The reaction HCl(g) → HCl(surface, split or whole) on hydroxylated rutile SnO2(110), with 4.7 terminal OH and 4.7 bridging OH per nm², after adsorbing 3.1 HCl per nm² (1.29 nm² surface cell) was studied in HSE06//r2SCAN+rVV10 (remark: not checked against measurements; sensitive to the slab's thickness), where its coverage-averaged reaction energy, 0 → this coverage equals -0.92 eV and its average ΔE of reaction over the coverage range from 1.6 per nm² to the present coverage equals -0.84 eV.
Within r2SCAN+rVV10, the reaction 2 N(surface) + 3/2 O2(g) → 3 O(surface) + N2(g) on rearranged form of bare β-Si3N4(0001), after replacing 2 N by 3 O at 0.7 places per nm² (1.50 nm² cell) (remark: not checked against measurements; its edge-sharing tetrahedra may be unusually reactive) is found to have a coverage-averaged reaction energy, 0 → this coverage of -10.25 eV.
Within r2SCAN+rVV10, the reaction 1/2 I2(g) → I(surface) on initially bare Ir(111), after adsorbing 1.3 I per nm² (0.76 nm² cell) (remark: this method missed its lab check) is found to have a coverage-averaged reaction energy, 0 → this coverage of -2.29 eV.
The reaction OH(surface) + 1/2 Cl2(g) → Cl(surface) + 1/2 O2(g) + 1/2 H2(g) on restructured amorphous InGaZnO4 bearing OH groups, of which 5.2 per nm² have been replaced with chlorine (1.16 nm² surface cell) was studied in RPBE//r2SCAN+rVV10 (remark: not checked against measurements; a rebuilt layer, which a real surface needn't reach; one patch of a glass that a learned potential made), where its coverage-averaged reaction energy, 0 → this coverage equals 1.00 eV.
Within r2SCAN+rVV10, the reaction HF(g) → F(surface) + 1/2 H2(g) on F/ML-MoS2 at 11.5 F per nm² (1.40 nm² surface cell) (remark: not checked against measurements; a rebuilt layer, which a real surface needn't reach; its electronic state is in doubt) is found to have a coverage-averaged reaction energy, 0 → this coverage of 0.78 eV.
The reaction 1/2 N2(g) → N(surface) on initially bare Cu(110), after adsorbing 16.7 N per nm² (0.72 nm² cell) was studied in r2SCAN+rVV10 (remark: this method missed its lab check; a rebuilt layer, which a real surface needn't reach; the slab may be too thin), where its coverage-averaged reaction energy, 0 → this coverage equals 0.74 eV and its average ΔE of reaction over the coverage range from 11.2 per nm² to the present coverage equals 1.19 eV.
The reaction HCl(g) → HCl(surface, split or whole) on HCl-adsorbed a-Al2O3 (0.9 HCl/nm², initially bare surface) (1.11 nm² surface cell) was studied in HSE06//r2SCAN+rVV10 (remark: not checked against measurements; a rebuilt layer, which a real surface needn't reach; one patch of a glass that a learned potential made), where its coverage-averaged reaction energy, 0 → this coverage equals -2.33 eV.
The reaction H(surface) + HCl(g) → Cl(surface) + H2(g) on H-passivated Si(110) (one H per top Si atom) in which 0.8 H/nm² have been swapped for Cl (1.25 nm² surface cell) was studied in HSE06//r2SCAN+rVV10 (remark: r2SCAN+rVV10 missed its lab check on metals), where its coverage-averaged reaction energy, 0 → this coverage equals -0.61 eV.